formula & space group & functional & remark & result \\
\hline
RbKCaSnO4 & P2/m, no. 10 & r2SCAN & - & electron effective mass 0.35 mₑ \\
InGaV2O8 & C2/m, no. 12 & PBEsol & doubtful & orientationally averaged effective hole mass (harmonic average) 1.873 mₑ \\